Calculated properties

AM05+U run on CaMgTi₄O₈ (Amm2) (remark: doubtful: it includes the strain energy of another functional's geometry) finished: ΔH_mix relative to CaTi₂O₄ (Cmcm) and MgTi₂O₄ (Cmcm) = 11.02 meV atom⁻¹